First-principles data

DFT-r2SCAN run on La4CuO7 (C2/m) finished: distance between the nearest copper and oxygen atoms = 1.91 Å, distance between the nearest lanthanum and oxygen atoms = 2.29 Å
DFT-r2SCAN run on In3AlP4 (P-43m) finished: distance between the nearest aluminum and phosphorus atoms = 2.39 Å, distance between the nearest indium and phosphorus atoms = 2.55 Å
r2SCAN+rVV10 run on Tl2SrO2 (R-3m) finished: distance between the nearest strontium and oxygen atoms = 2.52 Å, distance between the nearest thallium and oxygen atoms = 2.58 Å
DFT-r2SCAN run on tetragonal Ti4RuRh3 (No. 123) finished: distance between the nearest titanium and rhodium atoms = 2.66 Å, distance between the nearest titanium and ruthenium atoms = 2.66 Å
DFT-r2SCAN run on YCuAgIn (F-43m) finished: distance between the nearest copper and indium atoms = 2.94 Å, distance between the nearest yttrium and silver atoms = 2.94 Å, distance between the nearest yttrium and copper atoms = 2.94 Å
r2SCAN+rVV10 run on r-BN (R3m) finished: distance between the nearest boron and nitrogen atoms = 1.44 Å
r2SCAN+rVV10 run on Au(O2)F (C2221) finished: dNN(O–O) = 1.32 Å, distance between the nearest gold and oxygen atoms = 1.99 Å, distance between the nearest gold and fluorine atoms = 2.08 Å
DFT-r2SCAN run on orthorhombic Cu3Mo2O9 (No. 62) finished: distance between the nearest molybdenum and oxygen atoms = 1.71 Å, distance between the nearest copper and oxygen atoms = 1.86 Å
r2SCAN+rVV10 run on rhombohedral Sr2PdCu (No. 160) finished: distance between the nearest palladium and copper atoms = 2.51 Å, distance between the nearest strontium and copper atoms = 3.18 Å, distance between the nearest strontium and palladium atoms = 3.18 Å
DFT-r2SCAN run on clinopyroxene CaZnGe2O6 finished: distance between the nearest germanium and oxygen atoms = 1.72 Å, distance between the nearest zinc and oxygen atoms = 2.07 Å, distance between the nearest calcium and oxygen atoms = 2.36 Å
r2SCAN+rVV10 run on ramanite-(Rb) (RbB5O6(OH)4·2H2O) finished: distance between the nearest hydrogen and oxygen atoms = 0.98 Å, distance between the nearest boron and oxygen atoms = 1.36 Å, distance between the nearest rubidium and oxygen atoms = 2.88 Å
r2SCAN+rVV10 run on tetragonal Zn2TeSe (No. 115) finished: distance between the nearest zinc and selenium atoms = 2.48 Å, distance between the nearest zinc and tellurium atoms = 2.60 Å